DFT results

Within GGA-PBEsol, a neutral Ta vacancy (site 3 of 3) in Ta2NbN3 (space group Pmm2) (24-atom cell, from the pure elements) is found to have a defect formation enthalpy ΔHf of 5.27 eV.

Within GGA-PBE, the Va_Ge^0 defect (next to 1 Ge and 3 Sn) in SnGe2 (space group P3m1) (supercell of 24 atoms, under germanium-rich conditions) is found to have a defect formation enthalpy ΔHf of 1.56 eV.

The Te_W^0 defect (next to 6 S) in WSTe (space group P-6m2) (24-site supercell, all Δμ = 0 relative to the elemental phases) was studied in PBE+D3(BJ), where its defect formation enthalpy ΔHf equals 4.54 eV.

Within PET-OMat-S (machine-learned potential), the Va_Ge^0 defect (site 2 of 2) in ordered Ge1.5Si1.5N4 (space group C2) (28-site supercell, all Δμ = 0 relative to the elemental phases) is found to have a defect formation enthalpy ΔHf of 7.98 eV.